First-principles data

DFT-r2SCAN predicts that Co₈BeAl₅ in Cmmm has a density of 6.62 g/cm³, a cohesive energy of 4.61 eV/atom and a DOS at EF of 0.315 per eV per atom.
DFT-r2SCAN gives NaLa2Sb3O11 in Pn-3 an average volume per atom of 13 A^3/atom.
DFT-r2SCAN gives Fe₂Ni₂Ir in C2/m a net magnetization of 1.6 μB/atom.
r2SCAN+rVV10 gives Ga₃CrTe₆ in C2/m a calculated band gap of 0.3 eV.